Calculated properties

Task: estimate the PET-OMat-S (machine-learned potential) result for scandium aluminum nitride (Sc2AlN3) (space group #164) (+1% biaxial strain in the (10-10) plane).
Answer: strain-induced change in total energy 2.840 meV per atom and average of the two in-plane principal stresses (tension taken as positive) 4.236 GPa

Task: estimate the LDA result for C15 ZrZn2 (space group Fd-3m) (-1% uniaxial strain along [001]).
Answer: D(E) averaged from about 0.2 eV below to about 0.2 eV above E_F 1.197 states/eV per atom, strain-induced change in total energy 0.732 meV per atom and axial stress under uniaxial loading (tensile positive) -1.644 GPa

Q: What does GGA-PBE give for hafnium nickel germanide (HfNiGe) (space group #216) (on the lattice of TiNiGe)?
A: The largest single-site spin moment (m_max) is 0.000 Bohr magnetons.

Task: estimate the GGA-PBEsol result for cubic rubidium telluride.
Answer: Poisson's ratio (Hill) 0.306, longitudinal wave velocity of the polycrystalline aggregate 2.479 km s⁻¹, transverse sound velocity v_t of the polycrystalline aggregate 1.310 km s⁻¹ and Debye characteristic temperature from elastic data 118.4 K